Calculated properties

compound & method & result \\
\hline
O2 on Pt(111) with 3/8 ML of preadsorbed O away from the pair & the mean of r2SCAN and BEEF-vdW & activation energy for O2 dissociation 0.59 eV; O2 dissociative chemisorption energy -0.333 eV; initial work function before O2 adsorbs 6.08 eV \\
a (10-12) grain boundary in Ru & LDA (Quantum ESPRESSO, on a learned potential's structure, mesh ang: 45) & GB energy 1.09 J/m^2 \\
substitutional In on Si site 1 of plane 2, with 4 Si nearest neighbors, in sample 4 of an amorphous Ti0.33Si0.67 contact to Si & PET-MAD (a learned potential, unrelaxed) & segregation energy relative to the bulk 0.218 eV \\
oxygen chemisorbed on a one-atom-thick copper overlayer on palladium on the (0001) face of ruthenium at +3.8 percent strain & PET-MAD (a learned potential) & ΔE_ads(O, θ = 1/4 ML) -3.11 eV; differential adsorption energy of oxygen on going from 1/4 to 1/2 monolayer -2.26 eV; E_ads(O) from 1/2 to 1 ML -0.822 eV; O–surface stretching frequency at 1/4 ML 327 cm^-1 \\